First-principles data

BeAl2SiN4 (Pc); HSE; ΔEf: -1.39 eV atom⁻¹
tetragonal CsPt₃Ga₄ (P4/mmm); r²SCAN; ΔEf: -0.50 eV atom⁻¹
orthorhombic SrLaInS₄ (Pnma); r²SCAN+rVV10; ΔEf: -1.88 eV atom⁻¹
Pt3Cd7 (R3); r²SCAN; ΔEf: -0.26 eV atom⁻¹
monoclinic B₂SeS (P2/m); HSE; ΔEf: -0.34 eV atom⁻¹
rhombohedral Hf₂Zr₇TlC₈Sb (R3m); r²SCAN; ΔEf: -0.90 eV atom⁻¹
triclinic LiNd₃CuHf(SO₄)₄(TeO₃)₄ (P1); r²SCAN+U; ΔEf: -2.13 eV atom⁻¹
triclinic Na₃C₂₆(BH₄)₂ (P1); r²SCAN+rVV10; ΔEf: -0.12 eV atom⁻¹
orthorhombic ZnAl₂SiN₄ (Pmn2₁); r²SCAN+rVV10; ΔEf: -1.36 eV atom⁻¹
monoclinic KBa₁₅Fe₈S₃₂ (Cm); r²SCAN+rVV10; ΔEf: -1.57 eV atom⁻¹
trigonal W(N₃)₆ (P3̄); HSE06+D3; ΔEf: 0.67 eV atom⁻¹
dolomite-type SrSn(BO₃)₂ (R3̄); r²SCAN+rVV10; ΔEf: -2.67 eV atom⁻¹